Simulation summary

According to r²SCAN+rVV10, defect chalcopyrite zinc gallium telluride (remark: without LO-TO splitting) has a highest phonon wavenumber at q = 0 (without LO–TO splitting) of 217 cm^-1.